Computed values

Mg3ZnSi2O8 (R-3m) / rigid-ion Morse (force field) / atomic volume 9.6 Å³/atom